r2SCAN gives a (0 1 0)-oriented Au3MgZn4 surface [C2/m] (film thickness 3.6 Å) an electron work function of 4.17 eV.

MVS predicts that a (1 0 0)-oriented In2La4O surface [I4/mmm] (film thickness 12.2 Å) has an electron work function of 2.64 eV.

WC gives the (100) surface of VO [P4/nmm] (7.0 Å film) an electron work function of 3.40 eV.

PBEsol predicts that a (1 0 0)-oriented AsCu2NiS4 surface [I-42m] (film thickness 7.8 Å) has an electron work function of 5.10 eV.

r2SCAN predicts that a (100) film of Ag5MgSr (with a thickness of about 7 Å) has an electron work function of 3.96 eV.

r2SCAN predicts that a (1 0 0)-oriented CS5Y5 surface [C2/m] (film thickness 5.7 Å) has an electron work function of 3.22 eV.

PBEsol gives a (10-10)-oriented InScTe2 surface [R-3m] (film thickness 10.8 Å) an electron work function of 3.77 eV.

r2SCAN+D4 gives a (0 1 0)-oriented LiSSb surface [P2_1/m] (film thickness 10.9 Å) an electron work function of 4.33 eV.

r2SCAN+SOC gives a (1 1 0)-oriented AlIrRhZn surface [F-43m] (film thickness 4.2 Å) an electron work function of 4.86 eV.

MS-B86bl predicts that a (1 0 1)-oriented tetragonal triuranium silicide surface (film thickness 4.8 Å) has an electron work function of 3.48 eV.

r2SCAN+SOC predicts that a (0 0 1)-oriented MnTa2 surface [I4/mmm] (film thickness 4.8 Å) has an electron work function of 3.93 eV.

HISS predicts that a (0001)-oriented Pt3Te8 surface [R-3] (film thickness 10.8 Å) has an electron work function of 4.93 eV.

r2SCAN+SOC gives the (100) surface of PtAu3In2 [C2/m] (12.7 Å film) an electron work function of 4.55 eV.

EV93 predicts that a (110) film of CuSr2 (with a thickness of about 8 Å) has an electron work function of 2.25 eV.

r2SCAN-L gives a (1 1 0)-oriented Al2Ni3Zn surface [P4/mmm] (film thickness 8.1 Å) an electron work function of 4.74 eV.

HISS gives a (1 1 0)-oriented Pt8Ru surface [I4/mmm] (film thickness 11.7 Å) an electron work function of 5.80 eV.